TaMo (100) surface (space group Cmmm), slab thickness = 9.7 Å by EAM (force field) => surface energy per unit area 2.49 J/m^2
KYS2 (11-20) surface (space group R-3m), slab thickness = 6.1 Å by PET-MAD-S 1.6 (machine-learned potential) => surface energy per unit area 0.86 J/m^2
NiCoS2 (10-10) surface (space group P-3m1), slab thickness = 11.6 Å by DFT (PBEsol) => surface energy per unit area 0.63 J/m^2
HfTiGe2Si2 (space group C2), (100) surface, 6.6 Å film by MACE-MPA-0 (machine-learned potential) => surface energy per unit area 1.45 J/m^2
ordered AlP0.5As0.5 (11-20) surface (space group R3m), slab thickness = 3.9 Å by RPBE (remark: doubtful: it includes the strain energy of another functional's geometry) => surface energy per unit area 0.52 J/m^2
TiCoCu2 (110) surface (space group Pmmm), slab thickness = 8.7 Å by DFT (PBEsol) (remark: doubtful: it includes the strain energy of another functional's geometry) => surface energy per unit area 1.94 J/m^2
IrPd2NiGe2 (001) surface (space group P-4m2), slab thickness = 12.7 Å by PET-OMat-S (machine-learned potential) => surface energy per unit area 1.08 J/m^2
ordered Sc0.5In0.5N (11-20) surface (space group P3m1), slab thickness = 7.1 Å by MACE-MPA-0+D3(BJ) (machine-learned potential) => surface energy per unit area 1.66 J/m^2
HfZrNiP (010) surface (space group P2_1/m), slab thickness = 5.4 Å by DFT (PBEsol) (remark: doubtful: it includes the strain energy of another functional's geometry) => surface energy per unit area 2.31 J/m^2
NaC (110) surface (space group I4_1/acd), slab thickness = 11.8 Å by DFT (PBEsol) => surface energy per unit area 0.46 J/m^2
wurtzite ZnSe (11-20) surface, slab thickness = 6.0 Å by PET-OMAD-S+D3(BJ) (machine-learned potential) => surface energy per unit area 0.64 J/m^2 [expt.: ZnSe (F-43m): surface energy = 0.6 J/m² ((110) face, fracture energy, fracture experiments)]
Li2O (110) surface (space group Fm-3m), slab thickness = 11.5 Å by PBE+D3(BJ) => surface energy per unit area 1.63 J/m^2
eta-TiNi3 (0001) surface (space group P6_3/mmc), slab thickness = 18.5 Å by MEAM (force field) => surface energy per unit area 2.10 J/m^2
rutile HfO2 (001) surface (space group P4_2/mnm), slab thickness = 6.4 Å by CHGNet 0.3.0 (machine-learned potential) => surface energy per unit area 1.26 J/m^2
TaVO5 (010) surface (space group P2_1/m), slab thickness = 3.7 Å by r2SCAN meta-GGA => surface energy per unit area 0.60 J/m^2
beta-HgS (110) surface, slab thickness = 6.2 Å by DFT (PBEsol) => surface energy per unit area 0.27 J/m^2
ordered GaP0.6As0.4 (100) surface (space group I-4m2), slab thickness = 4.0 Å by PBE+D4 (remark: doubtful: it includes the strain energy of another functional's geometry) => surface energy per unit area 0.80 J/m^2
HfSi2C3 (110) surface (space group Cmc2_1), slab thickness = 9.9 Å by DFT (PBEsol) => surface energy per unit area 2.30 J/m^2
In2GaAs3 (space group P3m1), (11-20) surface, 8.6 Å film by PET-OMAD-S (machine-learned potential) => surface energy per unit area 0.51 J/m^2
Al3InAsSb3 (11-20) surface (space group R3m), slab thickness = 13.0 Å by MACE-MPA-0+D3(BJ) (machine-learned potential) => surface energy per unit area 0.89 J/m^2
VTiO4 (100) surface (space group Cmmm), slab thickness = 9.8 Å by PET-OMat-S (machine-learned potential) => surface energy per unit area 0.71 J/m^2
Ga3As2Sb (010) surface (space group Imm2), slab thickness = 6.3 Å by DFT-LDA (remark: doubtful: it includes the strain energy of another functional's geometry) => surface energy per unit area 0.79 J/m^2
β-Si3N4 (space group P63/m), (0001) surface, 7.3 Å film by DFT (PBE) (remark: doubtful: it includes the strain energy of another functional's geometry) => surface energy per unit area 2.72 J/m^2 [expt.: Si3N4 (phase not stated): mean surface energy = 1.8 J/m² (clean powder)]
wurtzite CdTe (10-10) surface (space group P6_3mc), slab thickness = 12.1 Å by DFT (PBE) => surface energy per unit area 0.18 J/m^2
cuprite (Cu2O), (111) surface, slab thickness = 4.9 Å by DFT-LDA (remark: doubtful: it includes the strain energy of another functional's geometry) => surface energy per unit area 1.47 J/m^2
Hf2CoNi3Si4 (010) surface (space group Cm), slab thickness = 5.6 Å by DFT (PBEsol) (remark: doubtful: the cell's symmetry or starting geometry may have kept it from a lower structure) => surface energy per unit area 2.56 J/m^2
gamma-Y2Si2O7 (010) surface, slab thickness = 16.2 Å by DFT (PBEsol) => surface energy per unit area 1.09 J/m^2
karrooite (MgTi2O5) (space group Cmcm), (001) surface, slab thickness = 15.2 Å by DFT (PBEsol) (remark: doubtful: it includes the strain energy of another functional's geometry) => surface energy per unit area 1.29 J/m^2
LiAg3Br4 (010) surface (space group C2/m), slab thickness = 10.2 Å by PET-MAD-S 1.6 (machine-learned potential) => surface energy per unit area 0.33 J/m^2
NbAsP (space group C2/m), (100) surface, 4.0 Å film by PET-OMat-S+D3(BJ) (machine-learned potential) => surface energy per unit area 1.71 J/m^2
NaBaP (10-10) surface (space group P-62m), slab thickness = 13.6 Å by PW91 => surface energy per unit area 0.66 J/m^2
GaAlN2 (space group Cm), (010) surface, 4.7 Å film by DFT (PBEsol) => surface energy per unit area 2.24 J/m^2